We ran r2SCAN+rVV10 on monoclinic Ag₂TeI₄ (space group C2/m) and found that its net magnetic moment is 0.00 μB/atom.
We ran r²SCAN on orthorhombic PdAg₅ (space group Cmmm) and found that its net magnetic moment is 0.00 μB/atom.
We ran r2SCAN, with independent particles on MgCuAl2 (space group Cmcm) and found that its film's extinction coefficient k at 365 nm is 4.23 and its film's refractive index n at 365 nm is 1.42.
When triclinic Sr₅Ti₅O₁₃ (space group P1̄) is calculated with r²SCAN, the shear modulus is 78 GPa and the Young's modulus is 198 GPa.
We ran HSE06, on the structure from r2SCAN+U on spinel CoMn₂O₄ and found that its electronic permittivity is 4.88.
We ran G₀W₀@r2SCAN on NiIrB (space group P21/m) (start: r²SCAN) and found that its lifetime of electrons at 2 eV by G0W0 is 5.9 fs, its inelastic mean free path of electrons at 2 eV by G0W0 is 3.8 nm, its lifetime of holes at 2 eV by G0W0 is 2.8 fs, its inelastic mean free path of holes at 2 eV by G0W0 is 0.6 nm and its inelastic mean free path of electrons at 5 eV by G0W0 is 1.2 nm.
When monoclinic As₂P₃Se₉ (space group P2₁/c) is calculated with r2SCAN+rVV10, the volume is 25.6 Å³/atom.
When the (101) surface of Co2SiO4 (space group Pnma) is calculated with r²SCAN, the surface energy is 1.28 J/m2.